LiCu<sub>2</sub>SbS<sub>4</sub> (space group Pc, #7) | DFT-r2SCAN (remark: doubtful: it includes the strain energy of another functional's geometry) | mixing energy relative to Cu<sub>3</sub>SbS<sub>4</sub> and Li<sub>3</sub>SbS<sub>4</sub> in the Pmn21 structure: 4.311 meV per atom